Simulation summary

4H-carborundum, point defect Ni_Si, 4H polytype, charge -2, spin 1, on the hexagonal site of Si, about C3v symmetry, nucleus: C with 4 Si at 1.87 to 1.90 Å, 4.77 Å from the atom with the most spin, mean of 6 alike; HSE06; isotropic ¹³C hyperfine coupling constant: 3.99 MHz; anisotropic ¹³C HFC A_aniso (A∥ = A_iso + 2A_aniso): 0.73 MHz; N↑ − N↓ in the atom's Voronoi cell: 0.011 electrons; s-projected spin magnetization within the atom's PAW sphere: 0.001 electrons; p-projected spin magnetization within the atom's PAW sphere: 0.006 electrons
diamond (carbon), V_C-H_i, charge 0, spin 3/2, about C3v symmetry, nucleus: C with 3 C at 1.49 Å, with the most spin, mean of 3 alike; HSE06 (remark: a state with opposed spins is lower; not HSE06's ground state); isotropic ¹³C hyperfine coupling constant: 64.1 MHz; anisotropic ¹³C HFC A_aniso (A∥ = A_iso + 2A_aniso): 24.7 MHz; N↑ − N↓ in the atom's Voronoi cell: 0.654 electrons; s-projected spin magnetization within the atom's PAW sphere: 0.040 electrons; p-projected spin magnetization within the atom's PAW sphere: 0.404 electrons